Calculated properties

Compound, System, Theory, Remark, Binding energy (positive if bound) relative to interstitial H 4.9 Å into the GaN (Fermi level at the CBM of GaN) [eV]
Ge on Ga's site with added H near the interface of Si3N4 on the polar faces of GaN, "Ga-face GaN(0001)/Si3N4, interface no. 1, 3.2 Å on the GaN side", r²SCAN, one site in one model; not checked against measurements, 0.38